DFT results

With PBEsol, we obtain for a sheet of Mo3Se5S (remark: doubtful: it includes the strain energy of another functional's geometry) a mixing enthalpy ΔH$_{mix}$ with respect to MoS$_{2}$ and MoSe$_{2}$ in the same 2D structure of -0.139 meV per atom.
With PBE, we obtain for a two-dimensional (2D) nanosheet of ordered MoSe$_{1.5}$S$_{0.5}$ (remark: doubtful: it includes the strain energy of another functional's geometry) a mixing enthalpy ΔH$_{mix}$ with respect to MoS$_{2}$ and MoSe$_{2}$ in the same 2D structure of 1.794 meV per atom.